DFT results

Crystal & Space group & System & Theory & Calculated energy band gap [eV] & observed \\
\hline
TiW$_2$Ga & P4/mmm, No. 123 & - & r2SCAN+SOC & 0.00 & - \\
FeCo$_2$In$_3$Ga & C2/m, No. 12 & - & HISS & 0.00 & - \\
Au$_3$NbTe$_4$ & P$\bar{4}$3m, No. 215 & biaxially strained by -3% in the (110) plane & LDA & 0.83 & - \\
K$_3$H$_2$F & Immm, No. 71 & under 1.5 GPa & HSE06 & 4.99 & - \\
MgCdB4 & Pmmm & - & HSE06 & 0.00 & - \\
HP1-silicon disulfide & - & under 4 GPa & MS1 & 3.13 & - \\
InGaAlSb$_3$ & Cc, No. 9 & - & LDA & 0.43 & - \\
Rh2Cu3 & I4/mmm & - & TASK & 0.00 & - \\
Sc$_2$CuAuC & P4/mmm, No. 123 & under 4 GPa & HSE06 & 0.00 & - \\
GaGe$_2$Sb & I$\bar{4}$2d, No. 122 & under 3 GPa & PBEsol & 0.00 & - \\
YRu$_2$GeSi & I4mm, No. 107 & +3% biaxial strain in (001), no Poisson relaxation & r2SCAN+SOC & 0.00 & - \\
Mg5S3SeTe & Imm2 & +4.5% shear strain between [100] and [010] & CAM-B3LYP & 5.29 & - \\
Zn2AsBr & I-42d & - & r2SCAN & 1.71 & - \\
Ni$_2$ZnSb & Fm$\bar{3}$m, No. 225 & - & BEEF-vdW & 0.00 & - \\
CsKScBiSe4 & P2/m & - & HSE06 & 2.22 & - \\
ordered Mg$_{0.4}$Cd$_{0.4}$Hg$_{0.2}$Te & Imm2, No. 44 & +1.6% biaxial strain in (100), no Poisson relaxation & HSE06 & 1.65 & - \\
Al2Ga2Sb3P & Cmm2 & - & HSE06 & 0.83 & - \\
TiNbNi & Fmmm, No. 69 & - & HSE12+SOC & 0.00 & - \\
Al$_2$SbBi & P$\bar{4}$m2, No. 115 & - & r2SCAN0 & 2.08 & - \\
ordered In$_{0.25}$Al$_{0.75}$P$_{0.5}$Sb$_{0.5}$ & R3m, No. 160 & +1.5% biaxial strain in (0001), no Poisson relaxation & HSE06 & 1.07 & - \\
Cs$_2$NiF$_5$ & P4/mmm, No. 123 & [001] axis strained uniaxially by -2.4% & PBEsol & 0.61 & - \\
HfZrO4 & I-4m2 & - & HSE06 & 5.71 & - \\
AgCuBi$_2$Se$_4$ & I$\bar{4}$, No. 82 & under 4 GPa & PBEsol & 0.31 & - \\
β-zirconium monosilicide & - & biaxially strained by +3% in the (010) plane & HISS & 0.00 & unstrained ZrSi (phase not stated): band gap = 0 eV (metallic, no gap) \\